According to r2SCAN with HSE06 band edges, a Cd atom occupying a Zn lattice site (CdZn) in ZnMgO2 (space group Pmc21, #26) (ordered alloy, elemental reference states for all atomic chemical potentials) (remark: not checked against measurements) has a defect formation enthalpy with the Fermi energy at midgap of 1.15 eV and an equilibrium charge state for a mid-gap Fermi level of 0.00 e.
At the r2SCAN with HSE06 band edges level, a Ge atom occupying an In lattice site (GeIn) in AlInP2 (space group P-4m2, #115) (using elemental reference phases for the atomic chemical potentials) (remark: not checked against measurements) shows a defect formation enthalpy with the Fermi energy at midgap of 0.95 eV and an equilibrium charge state for a mid-gap Fermi level of 1 e.
According to rev-vdW-DF2 with HSE06 band edges, a Li atom occupying an Al lattice site (LiAl) in Al3GaP4 (space group P-43m, #215) (ordered alloy, elemental reference states for all atomic chemical potentials) (remark: not checked against measurements) has a defect formation enthalpy with the Fermi energy at midgap of 1.97 eV and an equilibrium charge state for a mid-gap Fermi level of -2 e.